formula	space group	system	theory	remark	result
rutile TiO2 with 2 Al for Ti and 1 O vacancy in 16 formula units	-	lowest arrangement found, (001) film at +1% biaxial strain, space group Cm	PBEsol	not checked against measurements; the rutile cell can't hold a distortion that may lower it	min. optical phonon freq. at Γ (47 atoms/cell, no NAC) 60 cm⁻¹; highest long-wavelength optical phonon frequency (47-atom cell, no longitudinal-transverse splitting) 874 cm⁻¹
orthorhombic Zr3Cu4Si4	Immm, orthorhombic	r2SCAN structure, axes a < b < c	HSE06	-	a-axis ρ₀λ figure of merit in the constant-mean-free-path approximation 24.5 ×10⁻¹⁶ Ω m²; (ρ₀λ)_b, constant mean free path 15.4 ×10⁻¹⁶ Ω m²; resistivity–mean free path product for transport along c, constant-λ approximation 19.7 ×10⁻¹⁶ Ω m²; ρ×λ figure of merit (constant mean free path, from the isotropic average of the conductivity tensor) 19.2 ×10⁻¹⁶ Ω m²
Si(111), with one OH on each top Si atom	-	etch step (*Si)3Si(OH) + HF(g) → (*Si)3SiF + H2O(g) (HF replacing OH), 1.15 nm² cell	transition-state theory on HSE06-D3(BJ)//r2SCAN+rVV10	r2SCAN+rVV10 missed its lab check on barriers	log10 of the rate per empty site in s⁻¹ for gas-phase reactant at 1 Torr crossing the barrier at 250 °C -0.5; log10 of the rate per empty site in s⁻¹ for gas-phase reactant at 1 Torr crossing the barrier at 600 °C 0.4; log10(k/s⁻¹) from the adsorbed state at 25 °C -3.2; log10(k/s⁻¹) from the adsorbed state at 250 °C 3.5; log10(k/s⁻¹) from the adsorbed state at 600 °C 7.0
interstitial F at the coincidence interface of C54 TiSi2(001) with Si-terminated 3C-SiC(111)	-	one solute atom per 0.59 nm², matched at 3:7 surface cells, rotated by 10.7°, SiC strained by 1.6% and 1%, with a the shortest axis and c the longest	r2SCAN	this method missed its lab check; an idealized interface, with no sites tried inside the SiC; includes a transfer of charge that parted faces wouldn't have	effect of solute on work of separation, per solute atom, Rice-Wang (positive = cohesion-enhancing, negative = embrittling), SiC-side fracture surface carrying the solute -3.30 eV; change in work of separation per unit area, solute on the SiC fracture surface -0.90 J/m²